MgAl2O4 (I41/amd), Pt substituting for Al, 1 in 8 / vdW-DF-cx (remark: doubtful: it includes the strain energy of another functional's geometry) / substitution energy: 7.9 eV
Nb2Sb12Te21 (R-3, #148), pair in the far arrangement / rVV10 / net spin moment of the cell: 4 μB / largest spin moment on one atom: 1.349 μB / interaction energy of the pair (negative for attraction): -0.109 eV
Mg2Y3Au3Zn (010) (Amm2, #38), 6.5 Å thick film / HSE06 hybrid DFT / calculated band gap: 0.0 eV
Mg2NH (Fd-3m, #227) / optB88-vdW (remark: doubtful) / hole mass (harmonic mean over directions): 1.113 m_e